Calculated properties

compound & space group & functional & result \\
\hline
MoPdGe & P-62m & PBE & ρ$_{calc}$ 9.864 g/cm^3; average nearest-neighbor distance 2.512 Å; lattice parameter a 6.385 Å; unit-cell edge length c 3.933 Å; avg. NN distance at the Mo site (11 neighbors) 2.870 Å \\
CdIn$_2$GeO$_4$ & P-3m1 & PBE+D3(BJ) & ρ$_{calc}$ 6.463 g/cm^3; average nearest-neighbor distance 2.059 Å; lattice parameter a 3.113 Å; unit-cell edge length c 14.65 Å; avg. NN distance at the Ge site (6 neighbors) 2.020 Å \\
ordered AgGa$_{0.5}$Al$_{0.5}$O$_2$ & P-6m2 & PBE & ρ$_{calc}$ 6.548 g/cm^3; average nearest-neighbor distance 2.018 Å; lattice parameter a 2.976 Å; unit-cell edge length c 24.89 Å; avg. NN distance at the Ag site (2 neighbors) 2.121 Å \\
SrSiS$_2$F$_2$ & Pmn2$_1$ & rev-vdW-DF2 & ρ$_{calc}$ 2.978 g/cm^3; average nearest-neighbor distance 2.002 Å; lattice parameter a 4.733 Å; unit cell dimension b 8.529 Å; unit-cell edge length c 6.018 Å; avg. NN distance at the Sr site (7 neighbors) 2.954 Å \\